DFT results

GeS2 glass, reaction S-S + NH3 → S-NH2 + H-S of one molecule with one S-S bond, at one 2.06 Å bond picked as typical, with the attacked S bonded to 1 S and 1 Ge, and the leaving S to 1 S and 1 Ge at an angle of 94° to the bond, at the transition state; r2SCAN+rVV10 (remark: a learned potential made the glass; the highest of 2 saddles); partial charge of the attacked sulfur from Bader analysis: 0.04 e; AIM charge on the departing sulfur atom: -0.77 e; QTAIM charge of the molecule's N atom: -1.17 e; transferred-H Bader charge: 0.50 e